Computed values

Rb3FeO3 (C2/m), Co substituting for Fe, 1 in 6 | PBEsol | energy of substitution: 1.22 eV
PdBiTe (P213), (001) surface, 6.6 Å film | vdW-DF3-opt1 | ionization potential: 4.75 eV
Nb5W4 (I4/mmm) | r2SCAN | V/N: 17.0 A^3/atom
Ta3Nb3Mo2 (R-3m, No. 166) | r2SCAN | D_calc: 12.15 g cm⁻³ | avg. NN distance rNN: 2.806 Å | a-axis length: 9.135 Å | c: 5.748 Å | avg. distance from Mo to its 8 NNs: 2.823 Å | avg. distance from Nb to its 8 NNs: 2.823 Å